Formula  Space group  Case  Method  Remark  Result  lab value
mercury hafnium nitride HgHfN2  P3m1, no. 156  -  LDA  -  orientationally averaged effective hole mass (harmonic average) 0.250 m₀  -
SiO2  I41/amd  +1% uniaxial strain along [100]  r2SCAN  -  unit cell dimension c 41.96 angstrom; theoretical density 1.662 g/cm3; mean nearest-neighbour distance 1.612 angstrom; min. O–1NN distance 1.605 angstrom; distance from oxygen to the furthest atom in its first coordination sphere 1.624 angstrom; mean strain normal to the load axis -0.299 %  unstrained SiO2 (phase not stated): density 2.6 g/cm³ (298 K)
intermetallic Hf3Zr3PtCu  R3, no. 146  -  HSE12s+SOC  -  N(E) within ~0.2 eV of EF 0.796 states/eV per atom  -
NiCdRbCsF6  F-43m, no. 216  spins ferromagnetic  PBEsol  -  formation energy from the elements -2.28 eV atom⁻¹  -
gold silver chloride AuAgCl6  P312, no. 149  -  HSE06  doubtful  calculated Eg^dir 0.915 eV  -
SbGaCl6  R-3, no. 148  -  optB88-vdW  -  me* 0.83 m₀  -
magnesium mercury zinc telluride Mg2HgZnTe4  Cm, no. 8  -  PET-OMAD-S (machine-learned potential)  -  bulk modulus B0 38 GPa  -
VCrIr6  P4/mmm  -  PBEsol  -  formation energy from the elements -0.34 eV atom⁻¹  -
wurtz-stannite HgAg2GeS4  -  -  PBEsol  -  formation energy from the elements -0.24 eV atom⁻¹  -
scandium cobalt carbide ScCoC2  Amm2, no. 38  -  PBEsol  -  N(E) within ~0.2 eV of EF 0.392 states/eV per atom; GH 105.5 GPa; aggregate Young's modulus Y (VRH) 268.6 GPa; Poisson's ratio (Hill) 0.272; longitudinal sound speed in the polycrystalline material 8.060 km/s; isotropic aggregate VS 4.508 km/s  -
Ti3MoN4  R-3m  +3% biaxial strain in the (0001) plane  r2SCAN  -  N(E) within ~0.2 eV of EF 0.492 states/eV per atom; ΔE vs. the undeformed cell 25.09 meV per atom; average in-plane normal stress (+ tensile, − compressive) 13.97 GPa  -
zirconium ruthenium silicide ZrRuSi  Pnma, no. 62  -2.4% uniaxial strain along [001]  r2SCAN  -  distance from ruthenium to the furthest atom in its first coordination sphere 2.473 angstrom; mean strain normal to the load axis 1.036 %  -